Simulation summary

Ba₃Ag₂Zn₄ (space group #12) / PET-OMAD-S (machine-learned potential) (remark: without LO-TO splitting) / top optical phonon: 159 cm⁻¹